Crystal	Space group	Case	Method	Remark	Result
Zr<sub>2</sub>Sn<sub>3</sub>Se<sub>10</sub>	C2/m	free-standing 2D crystal, 1 layer	HSE06+D3	-	conduction band minimum below the vacuum level 5.10 eV
Pb<sub>3</sub>Sn<sub>2</sub>Se<sub>2</sub>Te<sub>3</sub>	C2/m	(100) surface plane, 12.8 Å film	GGA-PBEsol	-	specific surface energy 0.43 J m-2
CaCrF6	R-3	neutral Ca vacancy, 32-atom cell	N12	-	total magnetization of the cell 6 μB; maximum local spin moment 1.841 μB
B19 WIr	-	(001) surface plane, 19.2 Å film	r²SCAN	-	average DOS within approximately ±0.2 eV of the Fermi level 0.703 states/eV per atom
Ni<sub>4</sub>Cu<sub>5</sub>	I4/mmm	(101) surface plane, 9.5 Å film	GGA-PBEsol	-	E<sub>vac</sub> − E<sub>F</sub> 4.78 eV
MnGa<sub>2</sub>O<sub>4</sub>	C2/m	(110) surface plane, 5.7 Å film	r²SCAN+rVV10	not the ground state	conduction band minimum below the vacuum level 3.85 eV
VCr7	I4/mmm	(100) surface, 6.0 Å film	HSE	-	E<sub>vac</sub> − E<sub>F</sub> 4.90 eV
Ba<sub>2</sub>Cd<sub>2</sub>Sb<sub>3</sub>	C2/m	-	HSE	-	calculated largest E<sub>g</sub> near the Fermi energy 0.477 eV; calculated HOMO-LUMO gap 0.477 eV